DFT results

Within mTASK, Cs2LiCrH6 [P-3m1] (on the lattice of Rb2LiCrH6) is found to have a magnetic moment per atom of 0.3 μB/atom.
Within DFT-HSE06, Dy6Al2O [Fm-3m, cubic] is found to have a magnetic moment per atom of 3.7 μB/atom.
RbFeCl3 [Pm-3m] (-1.5% uniaxial strain along [001]) was studied in SCAN+rVV10, where its magnetic moment per atom equals 0.0 μB/atom.
Within DFT (LDA), Mg2Ru3O8 [C2/m, monoclinic] is found to have a magnetic moment per atom of 0.1 μB/atom.
Within DFT-PBEsol, Fe3CoAl4 [P4/mmm, tetragonal] (under 8 GPa) is found to have a magnetic moment per atom of 0.2 μB/atom.
CoAl2 [Fddd] (on the lattice of CoCd2) was studied in DFT-r2SCAN, where its magnetic moment per atom equals 0.4 μB/atom.
Within GAM, HfFeGa2 [Cmcm, orthorhombic] is found to have a magnetic moment per atom of 0.4 μB/atom.
MgLa3Ce3Sn [P-4m2, tetragonal] ((110) in-plane biaxial strain of +2%) was studied in DFT-PBEsol, where its magnetic moment per atom equals 0.3 μB/atom.